DFT results

surface reaction CH₂CH_ads → CH₂_ads + CH_ads on RuAl(100), Al termination
functional: r2SCAN+rVV10//rev-vdW-DF2
remark: not checked against measurements
energy of reaction with all species adsorbed separately: 0.82 eV

CH₃CCH₂N(CH₃)CH₃ adsorbed on the Al/Ni-terminated NiAl(110) surface
functional: rev-vdW-DF2
remark: this method missed its lab check
ΔE_form with CH₄, NH₃ and H₂ gases as the energy reference: 4.44 eV

gas-phase electron-impact dissociative ionization e + SiCl₂(OH)₂ → SiCl(OH)₂⁺ + Cl + 2e
functional: PBE0-D3(BJ)//ωB97X-D3(BJ)
remark: not checked against measurements
thermochemical onset at 0 K: 12.05 eV

gaseous Ti(C5Me5)(OMe)2, name: dimethoxo(pentamethylcyclopentadienyl)titanium
functional: ωB97M-V without VV10//ωB97X-D3(BJ)
dipole moment: 1.62 D

In-Ga-O in the amorphous phase (In:Ga at. ratio 1:2), Ga atom (bonded to 4 O; 3.19 Å from the defect) at interstitial H (charge -1; as a hydroxyl; nearest metals Ga at 2.5 Å, In at 2.6 Å, Ga at 2.6 Å, In at 2.8 Å and Ga at 2.9 Å)
functional: LAK on r2SCAN geometries
remark: such values missed their lab check; a learned potential made the glass; metals trap two of the electrons, and in HSE06 such forms are almost never as stable as charge +1; includes a lasting rearrangement of the glass
⁷¹Ga quadrupolar coupling constant C_Q: -30.5 MHz

amorphous In-Ga-Zn-O (In:Ga:Zn = 1:3:6), O atom (bonded to 1 Ga and 3 Zn; 3.76 Å from the defect) at interstitial H (charge +1; as a hydroxyl; nearest metals Ga at 2.4 Å, Zn at 2.6 Å, Zn at 2.7 Å, Zn at 2.8 Å and Ga at 3.2 Å)
functional: r²SCAN
remark: such values missed their lab check; a learned potential made the glass; the sign means little, as η is near 1
¹⁷O quadrupole coupling C_Q (eQV_zz/h): -3.19 MHz
quadrupolar asymmetry: 1

Ti(0001) with adsorbed NF₃ and no other surface species or termination layer, coverage 0.84 per nm², intact
functional: r2SCAN+rVV10
remark: the slab's magnetism is unchecked; the slab's magnetism is probably much exaggerated; at best metastable, as a reacted form is lower in r2SCAN+rVV10
surface deformation energy: 0.04 eV
distortion energy of the adsorbate, E_dist,ads: 0.00 eV
interaction energy between the deformed adsorbate and the deformed surface: -0.34 eV
adsorption energy contribution from nonlocal vdW correlation: -0.18 eV
adsorption ΔZPE: -0.01 eV
largest harmonic wavenumber of the adsorbed species: 852 cm^-1

aqueous cleavage of the Zn-O bond of Zn(OH)(H2O)2-OGa(OH)2(H2O) (a cluster model of an oxide of In, Ga, Zn or Sn, such as IGZO or ITO) by HF with H3O⁺, 3 further explicit waters, etchant at 1 mol/L, its parts already together, a path on which the metal first binds the new group
functional: r2SCAN-D4/SMD//B3LYP-D4
remark: this method missed its lab check; the metal has fewer neighbors than in many solids, so may react far more easily than its film; the metal may hold too few waters; ωB97M-V's barriers on metals are below measured ones; forms with a further bridge, which can be much lower, were left out
free energy of activation ΔG_act (25 °C, max. rise from reactants or any prior minimum): 23.9 kJ/mol
log10 of the Eyring rate constant per bond (s⁻¹) at 25 °C and 1 M preassociated etchant: 8.6

sigma-5 (210)[001] symmetric tilt grain boundary in fcc Rh with Ni impurity, one solute atom per 0.81 nm²
functional: PBEsol
remark: only its sign in r2SCAN was checked against measurements
Rice-Wang strengthening energy per solute atom (positive = strengthening, negative = embrittling), solute left at its as-cleaved site: 0.21 eV

adlayer of Cp on Co/Si-terminated CoSi₂(110), 1.62 nm² cell
functional: r2SCAN+rVV10//rev-vdW-DF2
remark: not checked against measurements; the surface itself rearranges
mean formation energy per adsorbate at 3.1 per nm², against CH₄(g) and H₂(g): 5.67 eV

Si(100)-(2×1):Cl with Cl–Si–Si–Cl dimers, surface Si atom (bonded to Cl and 3 Si; 3.2 Å below the adsorbate-free surface's top heavy atom) beside intact adsorbed RuO4, coverage 0.85 per nm²
functional: r2SCAN on r2SCAN+rVV10 geometries
remark: at best metastable, as a reacted form is lower; a bond of the surface opens
ground-state Bader charge of Si: 0.43 e
final-state partial charge on Si from Bader analysis, including the charge of the core hole: -0.64 e

monoclinic HfO₂, space group P21/c, doped with scandium (6.25% of cation sites) and containing 1.56% compensating oxygen vacancies, clamped to the polar phase's (111) plane at +1% biaxial strain, in its own lowest orientation, one quasi-random Hf30Sc2O63 cell
functional: r2SCAN+rVV10
remark: not checked against measurements
pseudocubic lattice parameter, shortest axis: 4.916 Å
intermediate pseudo-cubic cell parameter: 5.070 Å
longest pseudocubic lattice parameter: 5.270 Å